SCAN+rVV10 run on TaCo3Si5 (I-4m2) finished: volume = 13 Å³ per atom
GGA-PBEsol run on orthorhombic MnPt₄CoNi₃ (Imm2, no. 44), under biaxial strain of +1% in the (001) plane finished: volume = 13 Å³ per atom
r2SCAN+D3(BJ) run on trigonal Sn₂S₃Se (P3m1, no. 156), under biaxial strain of +2% in the (0001) plane finished: volume = 24 Å³ per atom
SevenNet-l3i5 (machine-learned potential) run on monoclinic TiMo₄ (C2/m, no. 12) finished: volume = 16 Å³ per atom